We ran PBEsol ΔSCF on r2SCAN+rVV10 geometries on a surface Ge atom (bonded to 3 Ge, and to O of the adsorbate; level with the adsorbate-free surface's top heavy atom) beside reacted atomic O (turned into OH (with H from the slab, on Ge)) on 2×1-reconstructed Ge(100) slab with both atoms of every dimer singly H-terminated (adsorption density 0.78 nm⁻²) (remark: a 3p hole stands in for the 3d one; other products may be lower) and found that its Ge 3d5/2 core ionization energy (relative to the vacuum level of the surface with no adsorbate, calibrated using one experimental peak) is 34.17 eV and its germanium 3d5/2 core-electron binding energy shift (ΔCEBE) from the same level in the substrate is 0.47 eV.